Calculated properties

| Crystal | Space group | Case | Functional | Remark | Substitution energy [eV] |
|---|---|---|---|---|---|
| AlN (aluminum nitride) | - | Bi incorporated on the Al sublattice, substitution level 1/36 | r2SCAN meta-GGA | - | 7.71 |
| TaWMoP3 | No. 146 | vanadium incorporated on the W sublattice, substitution level 1/4 | MACE-MPA-0 (machine-learned potential) | - | -0.79 |
| IrGe4 | No. 152 | Re incorporated on the Ir sublattice, substitution level 1/6 | HSE06 hybrid DFT | doubtful: it includes the strain energy of another functional's geometry | 1.93 |
| LaAsO4 (lanthanum arsenate) | No. 88 | Sb incorporated on the As sublattice, substitution level 1/10 | r²SCAN+SOC | doubtful: it includes the strain energy of another functional's geometry | 0.62 |
| C14 NbCo2 | No. 194 | Hf incorporated on the Nb sublattice, substitution level 1/12 | r²SCAN+rVV10 | doubtful: it includes the strain energy of another functional's geometry | -0.43 |
| TiTa2NbC4 | No. 99 | Mo incorporated on the Ta sublattice (site 1 of 2), substitution level 1/8 | GGA-PBEsol | doubtful | 1.40 |
| Ti3NbGe5Si3 | No. 3 | Bi incorporated on the Ge sublattice (next to 4 Ge, 1 Nb, 5 Si and 4 Ti), substitution level 1/15 | r2SCAN meta-GGA | - | 1.89 |
| MoPt6Pd | No. 123 | Ga incorporated on the Pt sublattice (next to 4 Pd and 8 Pt), substitution level 1/24 | r2SCAN meta-GGA | - | -1.22 |
| rock-salt niobium(IV) carbide | No. 225 | Sb incorporated on the Nb sublattice, substitution level 1/16 | optB88-vdW | doubtful: it includes the strain energy of another functional's geometry | 5.74 |
| Ga7AlP4As4 | No. 156 | Si incorporated on the As sublattice (site 4 of 4), substitution level 1/12 | HSE06 hybrid DFT | doubtful: it includes the strain energy of another functional's geometry | 1.86 |
| ScAs (scandium arsenide) | No. 194 | Mg incorporated on the Sc sublattice, substitution level 1/16 | MACE-MPA-0 (machine-learned potential) | - | 1.99 |
| La3Ir2 | No. 148 | Y incorporated on the La sublattice (14-fold site), substitution level 1/18 | rev-vdW-DF2 | doubtful: it includes the strain energy of another functional's geometry | -0.52 |